Within DFT-r2SCAN, HfReSi (#189) is found to have a bulk resistivity times mean free path along the axis where the product is largest of 61.3 ×10⁻¹⁶ Ω m².
Ba3ZnGe3 (C2/m) was studied in DFT-r2SCAN, where its bulk resistivity times mean free path along the axis where the product is largest equals 221 ×10⁻¹⁶ Ω m².